Calculated properties

unsupported 8-cation-layer ZrO$_2$ (110) slab cleaved from the monoclinic P21/c phase, in-plane lattice: relaxed, reference area: as cut, surfaces: bare | r2SCAN+rVV10 (remark: not checked against measurements) | average bond distance in metal layer 1 counting inward from the surface (mean of top and bottom) 2.083 angstrom | average bond distance in metal layer 2 counting inward from the surface (mean of top and bottom) 2.138 angstrom | average bond distance in metal layer 3 counting inward from the surface (mean of top and bottom) 2.130 angstrom | average bond distance in metal layer 4 counting inward from the surface (mean of top and bottom) 2.136 angstrom
antipolar Pbca Hf$_{0.5}$Zr$_{0.5}$O$_2$ (001) slab in vacuum (2 cation layers), indices based on a 10.0 × 5.2 × 5.1 Å unit cell, layered Hf/Zr ordering, bare surfaces | r2SCAN+rVV10 (remark: not checked against measurements; the film left that phase as it relaxed, and what it became depends on the search) | mean bond length in cation plane 1 from the higher-E$_{vac}$ surface 2.036 angstrom | mean bond length in cation plane 2 from the higher-E$_{vac}$ surface 2.054 angstrom
free-standing (011) slab of polar orthorhombic (Pca21) HfO$_2$ with 8 cation layers, P ∥ c, F⁻(ads) on the P+ face and H⁺(ads) on the P− face, 1 of each per 37 Å² cell | r2SCAN+rVV10 (remark: not checked against measurements) | mean cation–anion bond length in cation layer 1 (numbered from the positively polarized face) 2.066 angstrom | mean cation–anion bond length in cation layer 2 (numbered from the positively polarized face) 2.126 angstrom | mean cation–anion bond length in cation layer 3 (numbered from the positively polarized face) 2.133 angstrom | mean cation–anion bond length in cation layer 4 (numbered from the positively polarized face) 2.131 angstrom | mean cation–anion bond length in cation layer 5 (numbered from the positively polarized face) 2.130 angstrom | mean cation–anion bond length in cation layer 6 (numbered from the positively polarized face) 2.129 angstrom